Simulation summary

## pristine tungsten (110) substrate, surface W atom (bonded to 10 W, and to Al of the adsorbate; level with the adsorbate-free surface's top heavy atom; one of 2 alike) beside the adsorbed product of the step AlHMe2 → AlMe2* + H*, surface concentration Γ = 0.88 nm⁻²
PBEsol ΔSCF on r2SCAN+rVV10 geometries results
remark: its lab check passed, but had no case like this; the product may have lower forms
W 4f7/2 binding energy (referenced to the Fermi level, calibrated to one measured line): 31.05 eV
ΔBE(W 4f7/2) vs. the substrate peak: -0.34 eV